[MACE-MPA-0 (machine-learned potential)] ordered Mg0.2Zn0.8 (space group I4/m, no. 87): elastic constant C44 = 10.38 GPa, polycrystalline Poisson's ratio ν (Hill average) = 0.393, polycrystalline P-wave velocity = 3.472 km/s, transverse wave speed cT in a polycrystalline solid = 1.456 km/s, θD from the mean sound velocity = 194.1 K
[PET-OMat-S (machine-learned potential)] RuAu (space group P4/nmm, no. 129): elastic constant C44 = 44.97 GPa, polycrystalline Poisson's ratio ν (Hill average) = 0.352, polycrystalline P-wave velocity = 4.068 km/s, transverse wave speed cT in a polycrystalline solid = 1.942 km/s, θD from the mean sound velocity = 258.4 K
[PBEsol] NbRhGe (space group F-43m, no. 216): elastic constant C44 = 92.05 GPa, polycrystalline Poisson's ratio ν (Hill average) = 0.328, polycrystalline P-wave velocity = 5.812 km/s, transverse wave speed cT in a polycrystalline solid = 2.940 km/s, θD from the mean sound velocity = 380.3 K
[PET-OMat-S (machine-learned potential)] CdSnAsSb (space group R3m, no. 160): elastic constant C44 = 9.80 GPa, polycrystalline Poisson's ratio ν (Hill average) = 0.320, polycrystalline P-wave velocity = 3.249 km/s, transverse wave speed cT in a polycrystalline solid = 1.671 km/s, θD from the mean sound velocity = 173.8 K
[PBEsol] LaYGaIn (space group F-43m, no. 216): elastic constant C44 = 48.87 GPa, directionally averaged bare plasma frequency = 3.716 eV, direction-averaged resistivity scaling figure of merit (ρ0λ) = 21.96 10⁻¹⁶ Ω m², polycrystalline Poisson's ratio ν (Hill average) = 0.292, polycrystalline P-wave velocity = 3.903 km/s, transverse wave speed cT in a polycrystalline solid = 2.116 km/s
[MACE-MPA-0 (machine-learned potential)] SrMgO2 (space group P4/mmm, no. 123): elastic constant C44 = 73.20 GPa, polycrystalline Poisson's ratio ν (Hill average) = 0.220, polycrystalline P-wave velocity = 6.865 km/s, transverse wave speed cT in a polycrystalline solid = 4.113 km/s, θD from the mean sound velocity = 556.9 K
[SevenNet-l3i5+D3(BJ) (machine-learned potential)] MgThI6 (space group P-31m): elastic constant C44 = 2.46 GPa, polycrystalline Poisson's ratio ν (Hill average) = 0.277
[SevenNet-l3i5 (machine-learned potential)] CaLuSe2 (space group R-3m, no. 166): elastic constant C44 = 41.14 GPa, polycrystalline Poisson's ratio ν (Hill average) = 0.300, polycrystalline P-wave velocity = 3.896 km/s, transverse wave speed cT in a polycrystalline solid = 2.084 km/s, θD from the mean sound velocity = 239.8 K
[SevenNet-l3i5+D3(BJ) (machine-learned potential)] ordered Li0.5Na0.5Cl (space group I-42d, no. 122): elastic constant C44 = 9.81 GPa, polycrystalline Poisson's ratio ν (Hill average) = 0.402, polycrystalline P-wave velocity = 4.038 km/s, transverse wave speed cT in a polycrystalline solid = 1.637 km/s, θD from the mean sound velocity = 191.8 K
[PBEsol] MgCuP (space group P4/nmm, no. 129): elastic constant C44 = 59.02 GPa, polycrystalline Poisson's ratio ν (Hill average) = 0.295, polycrystalline P-wave velocity = 6.070 km/s, transverse wave speed cT in a polycrystalline solid = 3.270 km/s, θD from the mean sound velocity = 442.8 K
[PET-OMAD-S (machine-learned potential)] LaCuGa2 (space group R-3m): elastic constant C44 = 43.30 GPa, polycrystalline Poisson's ratio ν (Hill average) = 0.292, polycrystalline P-wave velocity = 4.120 km/s, transverse wave speed cT in a polycrystalline solid = 2.233 km/s, θD from the mean sound velocity = 273.3 K
[SevenNet-l3i5 (machine-learned potential)] Mg2HgZn3O6 (space group P3m1, no. 156): elastic constant C44 = 27.62 GPa, polycrystalline Poisson's ratio ν (Hill average) = 0.358, polycrystalline P-wave velocity = 5.272 km/s, transverse wave speed cT in a polycrystalline solid = 2.481 km/s, θD from the mean sound velocity = 351.5 K
[MACE-MPA-0 (machine-learned potential)] Ni3PtAu4 (space group R-3m, no. 166): elastic constant C44 = 49.97 GPa, Γ-point frequency of the computational cell's topmost phonon branch = 202.1 cm⁻¹, ΔE_mix vs. R-3m PtAu and R-3m NiAu = -5.266 meV atom⁻¹, polycrystalline Poisson's ratio ν (Hill average) = 0.367, polycrystalline P-wave velocity = 3.784 km/s, transverse wave speed cT in a polycrystalline solid = 1.733 km/s
[PET-MAD-S 1.6 (machine-learned potential)] CaLiIn5 (space group P4/mmm, no. 123): elastic constant C44 = 21.66 GPa, polycrystalline Poisson's ratio ν (Hill average) = 0.280, polycrystalline P-wave velocity = 3.170 km/s, transverse wave speed cT in a polycrystalline solid = 1.754 km/s, θD from the mean sound velocity = 200.3 K
[PET-OMat-S (machine-learned potential)] CsMg2Cd2P3 (space group P4mm): elastic constant C44 = 9.00 GPa, polycrystalline Poisson's ratio ν (Hill average) = 0.256, polycrystalline P-wave velocity = 3.650 km/s, transverse wave speed cT in a polycrystalline solid = 2.092 km/s, θD from the mean sound velocity = 233.0 K
[rigid-ion Morse (force field)] Ba4Ge3O10 (space group I4/mmm): elastic constant C44 = 54.08 GPa, polycrystalline Poisson's ratio ν (Hill average) = 0.319, polycrystalline P-wave velocity = 5.717 km/s, transverse wave speed cT in a polycrystalline solid = 2.950 km/s, θD from the mean sound velocity = 417.4 K
[PET-OMat-S (machine-learned potential)] CuCo2Al3 (space group P4/mmm): elastic constant C44 = 119.6 GPa, polycrystalline Poisson's ratio ν (Hill average) = 0.271, polycrystalline P-wave velocity = 6.562 km/s, transverse wave speed cT in a polycrystalline solid = 3.680 km/s, θD from the mean sound velocity = 530.2 K
[PET-MAD-S 1.6+D3(BJ) (machine-learned potential)] SrGeF6 (space group R-3m, no. 166): elastic constant C44 = 28.47 GPa, polycrystalline Poisson's ratio ν (Hill average) = 0.320, polycrystalline P-wave velocity = 4.809 km/s, transverse wave speed cT in a polycrystalline solid = 2.474 km/s, θD from the mean sound velocity = 357.5 K
[MACE-MPA-0 (machine-learned potential)] Na2CaSnBr6 (space group R3): elastic constant C44 = 9.58 GPa, polycrystalline Poisson's ratio ν (Hill average) = 0.323, polycrystalline P-wave velocity = 2.947 km/s, transverse wave speed cT in a polycrystalline solid = 1.507 km/s, θD from the mean sound velocity = 156.6 K
[SevenNet-0 (machine-learned potential)] ScIr2NiB (space group P4/mmm): elastic constant C44 = 10.91 GPa, polycrystalline Poisson's ratio ν (Hill average) = 0.403, polycrystalline P-wave velocity = 4.443 km/s, transverse wave speed cT in a polycrystalline solid = 1.788 km/s, θD from the mean sound velocity = 250.4 K
[PET-OMat-S (machine-learned potential)] Hf2RhNi (space group P4/mmm, no. 123): elastic constant C44 = 48.16 GPa, polycrystalline Poisson's ratio ν (Hill average) = 0.437
[PET-OMat-S (machine-learned potential)] SrMg3Cd2 (space group P6/mmm): elastic constant C44 = 20.07 GPa, polycrystalline Poisson's ratio ν (Hill average) = 0.296, polycrystalline P-wave velocity = 3.654 km/s, transverse wave speed cT in a polycrystalline solid = 1.967 km/s, θD from the mean sound velocity = 218.8 K
[SevenNet-l3i5 (machine-learned potential)] Ti5MoN6 (space group P-3m1, no. 164): elastic constant C44 = 103.3 GPa, polycrystalline Poisson's ratio ν (Hill average) = 0.349, polycrystalline P-wave velocity = 8.307 km/s, transverse wave speed cT in a polycrystalline solid = 3.998 km/s, θD from the mean sound velocity = 626.5 K
[SevenNet-l3i5 (machine-learned potential)] MnCo2Pt (space group P4/mmm, no. 123): elastic constant C44 = 115.2 GPa, polycrystalline Poisson's ratio ν (Hill average) = 0.253, polycrystalline P-wave velocity = 4.625 km/s, transverse wave speed cT in a polycrystalline solid = 2.659 km/s, θD from the mean sound velocity = 377.6 K